Simulation summary

## Al₄TeSeS₂ [#156]
PET-OMat-S+D3(BJ) (machine-learned potential) results
ΔE_f: -0.64 eV atom⁻¹

## InAl₂Sb₂As [#156]
PW91 results
ΔE_f: -0.22 eV atom⁻¹

## ordered HfS₀.₅Se₁.₅ [#164]
PBE+D3(BJ) results
ΔE_f: -1.42 eV atom⁻¹

## InGa5P6 [Cm]
DFT-PBE results
ΔE_f: -0.37 eV atom⁻¹